K2LaSb4O12Cl [R-3] by DFT-HSE06 => theoretical lowest direct bandgap 3.77 eV
Ba3Sr2Sc4NbO13 [P4/mmm] by DFT-r2SCAN => calculated density 5.29 g/cm³, energy relative to the most stable decomposition products 47 meV/atom, atomisation energy per atom 6.38 eV/atom, electronic DOS g(EF) 0.06 per eV per atom
ordered Hg0.5Cd0.5P2 [P2_1/c] by DFT-HSE06 => theoretical energy gap 1.03 eV
Li2ZnGeS4 [Pmn2_1], phosphorus on the sulfur site (PS) by r2SCAN, against HSE06's band edges => EC − ED 2.05 eV, acceptor transition level of the dopant relative to the valence-band maximum 2.03 eV, depth of the defect's deepest level from the nearer band edge 1.39 eV
Ba2Sb2O7 [Imma] by DFT-r2SCAN => net spin moment 0.00 μ_B/atom
potassium tin chloride K2SnCl4 [Cc] by r2SCAN+rVV10 => calculated density 2.86 g/cm³, energy relative to the most stable decomposition products 0 meV/atom, atomisation energy per atom 3.36 eV/atom
Zn3Ge5Re4O6N10 [R3m] by DFT-r2SCAN => elastic shear modulus 126 GPa, elastic modulus 325 GPa
praseodymium rhodium boride PrRh4B4 [P4_2/nmc] by DFT-r2SCAN => elastic shear modulus 99 GPa, elastic modulus 260 GPa
VIr2N [R3m] by DFT-r2SCAN (remark: the magnetic order is undecided) => largest local moment 0.28 μ_B, magnetization 0.03 T, absolute DOS spin polarization at EF 9 %, energy gain of the FM state over the most stable alternative spin configuration 0.1 meV per magnetic atom
Mg4BeGa6Al4Te20 [C2] by DFT-r2SCAN => bulk elastic modulus 32 GPa
CuBe2AlS4 [Pmn21] by DFT-r2SCAN => net spin moment 0.00 μ_B/atom
zirconium niobium carbide Zr6Nb2C7 [P4_332] by DFT-r2SCAN => calculated density 6.75 g/cm³, energy relative to the most stable decomposition products 7 meV/atom, atomisation energy per atom 7.60 eV/atom, electronic DOS g(EF) 0.27 per eV per atom
zinc gold indium sulfide Zn14AuInS16 [I-42m] by r2SCANh => net spin moment 0.00 μ_B/atom
indium selenide In9Se8 [R-3m] by r2SCAN+rVV10 => formation energy from the elements -0.54 eV/atom
NdBeB2ON3 [P31c], (10-12) surface by DFT-r2SCAN => surface energy 1.68 J/m2
Mg2Ta2Mo3Si2N10 [P3m1] by DFT-r2SCAN => calculated density 7.59 g/cm³, energy relative to the most stable decomposition products 44 meV/atom, atomisation energy per atom 6.01 eV/atom, electronic DOS g(EF) 0.13 per eV per atom
In2AlN3 [Cmc21] by DFT-r2SCAN => bulk elastic modulus 162 GPa
manganese telluride MnTe2 [P-3m1], elements: metals by r2SCAN+rVV10 => formation energy of the most stable exchange antisite pair 2.32 eV
LiAgSiS3 [P2_1/c] by DFT-HSE06 => theoretical lowest direct bandgap 3.90 eV
potassium tungsten oxide KWO3 [Pm-3m] by r2SCAN+rVV10 => bulk elastic modulus 231 GPa
copper selenide Cu3Se2 [P-42_1m], (0 0 1) surface, slab: large by DFT-r2SCAN => *OH adsorption energy ΔE from r2SCAN 0.83 eV, *COOH adsorption energy ΔE from r2SCAN -0.06 eV, OH adsorption energy minus COOH adsorption energy with the r2SCAN meta-GGA functional 0.89 eV
Nb5P4 [I4/m] by DFT-r2SCAN => bulk elastic modulus 124 GPa
NbS2I2 [C2/m] by DFT-HSE06 => theoretical lowest direct bandgap 2.31 eV, theoretical E_gap with SO coupling 2.16 eV
Ba2Sr2Ca2H7Cl4F [Pmm2] by DFT-r2SCAN => net spin moment 0.00 μ_B/atom